r2SCAN run on ZnPt2RhO6 in Cmmm finished: bulk modulus B = 218 GPa
r2SCAN run on Mg₅Ni₆Ga in Immm finished: closest Ni–Ga contact distance = 2.48 Å, closest Mg–Ni contact distance = 2.56 Å
r2SCAN run on Ba₅Ge₃ in P4/ncc finished: bulk modulus B = 25 GPa
r2SCAN+rVV10 shifted to the HSE06 gap run on YTeO₃(NO₃) in Cmce finished: refractive index along the a axis at 589 nm = 1.83, nb(589 nm) = 1.86, refractive index along the c axis at 589 nm = 1.93
r2SCAN run on CaScZr₂N₄ in Imma finished: imaginary part of the interband dielectric function at 0.5 eV = 1.8, imaginary part of the interband dielectric function at 0.75 eV = 0.55, imaginary part of the interband dielectric function at 1 eV = 0.47, imaginary part of the interband dielectric function at 1.25 eV = 1.9, imaginary part of the interband dielectric function at 1.5 eV = 0.62, imaginary part of the interband dielectric function at 2 eV = 0.26
r2SCAN run on Rb₂Np₃O₈(TeO₃)₂ in P-1 finished: calculated band gap = 1.13 eV
r2SCAN run on SmRh₃Si₂ in P6/mmm finished: average net Bader charge per Sm atom = 1.70 e, average net Bader charge per Rh atom = -0.94 e, average net Bader charge per Si atom = 0.56 e
r2SCAN+rVV10 run on Na₃Ba₂PaSe₆ in C2/m finished: volume per atom = 29.6 Å³ per atom
r2SCAN+rVV10 run on Rb2NaNpCl6 in P21/c finished: calculated band gap = 1.90 eV
r2SCAN+U shifted to the HSE06 gap run on Ca₂BiMnO₆ in C2/m finished: static refractive index n(0) = 2.29, electronic dielectric constant = 5.24, optical constant n at 589 nm = 2.53, Δn (long-wavelength limit) = 0.214, optical anisotropy Δn (589 nm) = 0.437, direct-transition absorption onset at α = 1 × 10⁴ cm⁻¹ = 2.43 eV
r2SCAN run on La₂CuZn₂ in C2/m finished: average net Bader charge per La atom = 1.16 e, average net Bader charge per Cu atom = -0.75 e, average net Bader charge per Zn atom = -0.79 e
r2SCAN run on LiPuOSe in P4/nmm finished: net magnetic moment μ = 1.25 μB per atom
r2SCAN+U run on Mn₄OF₈ in Cc finished: heat of formation = -2.69 eV/atom
r2SCAN run on HfRu4Zn2Ge in P4/mmm finished: ε1 at 633 nm = 1.1, Im(ε) at 633 nm = 13
r2SCAN run on Sc₆AlAs₂ in P-62m finished: λ_dip (reflectance) = 440 nm, dip reflectivity R_dip = 33 %
r2SCAN run on ScZnGa in P-6m2 finished: λ_dip (reflectance) = 440 nm, dip reflectivity R_dip = 42 %
r2SCAN+rVV10 run on Na₃DyBr₆ in R3 finished: closest Dy–Br contact distance = 2.78 Å, closest Na–Br contact distance = 2.88 Å
r2SCAN run on Sr₅TaN₅ in Pbcm finished: conduction-band effective mass along b = 0.36 m0, conduction-band effective mass along c = 0.43 m0, electron effective mass along a = 0.46 m0
r2SCAN+rVV10 run on Ag₃IrCl₇ in Cm finished: average net Bader charge per Ag atom = 0.66 e, average net Bader charge per Ir atom = 1.12 e, average net Bader charge per Cl atom = -0.44 e
r2SCAN run on Pd3CuGa2 in Ibam finished: spectral width of the hyperbolic regime = 0.00 eV, mean interband ε″ (800–2500 nm) = 19
r2SCAN run on Sc₆CSe₃S₂ in C2/m finished: ratio of absorption cross-section to particle volume for a small sphere suspended in water at wavelengths of 400 to 700 nm = 16 μm²/μm³, ratio of absorption cross-section to particle volume for a small sphere suspended in water at wavelengths of 700 to 1350 nm = 15 μm²/μm³
r2SCAN+rVV10 run on ZrVS₄ in C2/m finished: product of resistivity and electron mean free path along the least favourable axis = 459 ×10⁻¹⁶ Ω m², spin polarization of the current = 100 %
r2SCAN run on Pt₆AuGa in P4/mmm finished: elastic tensor component C11 = 272 GPa, elastic tensor component C12 = 234 GPa, elastic tensor component C13 = 211 GPa, elastic tensor component C33 = 293 GPa, elastic tensor component C44 = 49.2 GPa, elastic tensor component C66 = 78.2 GPa
r2SCAN run on ordered Sn₂Sb₀.₅As₂.₅ in I4/mmm finished: D(EF) = 0.35 per eV per atom